First-principles data

We ran r²SCAN on Au2Ra3 (C2/m) and found that its mass per unit volume is 8.11 g/cm3, its decomposition energy ΔEd (compound minus competing phases) is 27 meV atom⁻¹, its cohesive energy is 2.82 eV per atom and its Fermi-level density of states is 0.73 per eV per atom.
We ran r²SCAN+rVV10 on tetradymite-type Sb2SeTe2 (R-3m) and found that its mass per unit volume is 6.18 g/cm3, its decomposition energy ΔEd (compound minus competing phases) is -10 meV atom⁻¹ and its cohesive energy is 2.86 eV per atom.
When AlCuLi (P6_3/mmc) is calculated with GGA-PBEsol, the mass per unit volume is 4.00 g/cm3 and the Fermi-level density of states is 0.26 per eV per atom.
We ran r²SCAN on CaPt (Cmcm) (no spin) and found that its mass per unit volume is 8.56 g/cm3, its cohesive energy is 4.82 eV per atom and its Fermi-level density of states is 0.132 per eV per atom.
We ran r²SCAN+rVV10 on RbCaN (P4/nmm) and found that its mass per unit volume is 3.58 g/cm3, its decomposition energy ΔEd (compound minus competing phases) is 225 meV atom⁻¹ and its cohesive energy is 2.99 eV per atom.
When Ca2Ga2SiZn (P-6m2) is calculated with r²SCAN, the mass per unit volume is 3.95 g/cm3, the decomposition energy ΔEd (compound minus competing phases) is 21 meV atom⁻¹, the cohesive energy is 3.21 eV per atom and the Fermi-level density of states is 0.31 per eV per atom.
We ran r²SCAN+rVV10 on RbBiW2O8 (C2/c) and found that its mass per unit volume is 7.95 g/cm3, its decomposition energy ΔEd (compound minus competing phases) is -18 meV atom⁻¹ and its cohesive energy is 5.82 eV per atom.
When La2O2Se (I4/mmm) is calculated with r²SCAN, the mass per unit volume is 6.24 g/cm3, the decomposition energy ΔEd (compound minus competing phases) is -114 meV atom⁻¹ and the cohesive energy is 6.61 eV per atom.
When AsBe2Li2Si (P4mm) is calculated with r²SCAN+rVV10, the mass per unit volume is 2.68 g/cm3, the decomposition energy ΔEd (compound minus competing phases) is 126 meV atom⁻¹, the cohesive energy is 3.44 eV per atom and the Fermi-level density of states is 0.11 per eV per atom.
We ran r²SCAN on AsLiO5Th3 (R-3m) and found that its mass per unit volume is 9.13 g/cm3, its decomposition energy ΔEd (compound minus competing phases) is 720 meV atom⁻¹, its cohesive energy is 6.39 eV per atom and its Fermi-level density of states is 0.22 per eV per atom.
We ran r²SCAN on Cs2LaS4Y (R-3m) and found that its mass per unit volume is 4.16 g/cm3, its decomposition energy ΔEd (compound minus competing phases) is 16 meV atom⁻¹ and its cohesive energy is 4.80 eV per atom.
We ran r²SCAN on YTc2Si2 (I4/mmm) and found that its mass per unit volume is 6.63 g/cm3, its decomposition energy ΔEd (compound minus competing phases) is 54 meV atom⁻¹, its cohesive energy is 5.85 eV per atom and its Fermi-level density of states is 0.87 per eV per atom.
When NaO2Y (P6_3/mmc) is calculated with r²SCAN, the mass per unit volume is 4.26 g/cm3, the decomposition energy ΔEd (compound minus competing phases) is 37 meV atom⁻¹ and the cohesive energy is 5.74 eV per atom.
We ran r²SCAN+rVV10 on As2NaO7Sc (C2) and found that its mass per unit volume is 3.85 g/cm3, its decomposition energy ΔEd (compound minus competing phases) is -13 meV atom⁻¹ and its cohesive energy is 5.02 eV per atom.
We ran r²SCAN on GePtSr (Pnma) and found that its mass per unit volume is 9.12 g/cm3, its decomposition energy ΔEd (compound minus competing phases) is 142 meV atom⁻¹, its cohesive energy is 4.64 eV per atom and its Fermi-level density of states is 0.49 per eV per atom.
We ran r²SCAN on TaRhP (Pnma) and found that its mass per unit volume is 12.39 g/cm3, its decomposition energy ΔEd (compound minus competing phases) is 32 meV atom⁻¹, its cohesive energy is 6.45 eV per atom and its Fermi-level density of states is 0.56 per eV per atom.
We ran r²SCAN+rVV10 on ClRhSe (C2/m) and found that its mass per unit volume is 5.81 g/cm3, its decomposition energy ΔEd (compound minus competing phases) is 13 meV atom⁻¹ and its cohesive energy is 4.03 eV per atom.
We ran r²SCAN on O7V2Zr (P2_1/c) and found that its mass per unit volume is 2.75 g/cm3 and its cohesive energy is 6.38 eV per atom. In experiments on O7V2Zr (cubic, Pa-3), the density is 3.0223 g/cm³ (ceramic, 300 K, XRD Rietveld refinement).
We ran r²SCAN+rVV10 on AuBr3Cs (Pm-3m) and found that its mass per unit volume is 6.13 g/cm3, its decomposition energy ΔEd (compound minus competing phases) is 33 meV atom⁻¹, its cohesive energy is 2.80 eV per atom and its Fermi-level density of states is 0.18 per eV per atom.
When B6Co6EuNi6 (R-3m) is calculated with r²SCAN, the mass per unit volume is 8.16 g/cm3, the decomposition energy ΔEd (compound minus competing phases) is 15 meV atom⁻¹, the cohesive energy is 5.31 eV per atom and the Fermi-level density of states is 0.78 per eV per atom.
When OSn (C2/c) is calculated with optB86b-vdW, the mass per unit volume is 5.28 g/cm3 and the decomposition energy ΔEd (compound minus competing phases) is 48 meV atom⁻¹. When OSn (P4/nmm) is measured, the density is 6.5 g/cm³.
When spinel In2MgSe4 is calculated with r²SCAN+rVV10, the mass per unit volume is 5.26 g/cm3, the decomposition energy ΔEd (compound minus competing phases) is 10 meV atom⁻¹ and the cohesive energy is 3.47 eV per atom.
We ran r²SCAN on HfTa2C2 (R-3m) and found that its mass per unit volume is 14.13 g/cm3, its decomposition energy ΔEd (compound minus competing phases) is -4 meV atom⁻¹, its cohesive energy is 8.36 eV per atom and its Fermi-level density of states is 0.18 per eV per atom.
When ReAlSi (Imm2) is calculated with r²SCAN+rVV10, the mass per unit volume is 9.98 g/cm3, the decomposition energy ΔEd (compound minus competing phases) is 26 meV atom⁻¹ and the cohesive energy is 6.02 eV per atom.